{"compound": "HfCp(NMe2)3 adsorbed on bare θ-TaN(0001), ending in Ta", "system": "not dissociated, surface concentration 1.12E14 cm-2", "method": "rev-vdW-DF2", "remark": "partly dissociated, with a bond stretched by over 18%; the surface is metastable, as it has a lower form", "shortest bond from adsorbate Hf to surface Ta [Å]": 2.97}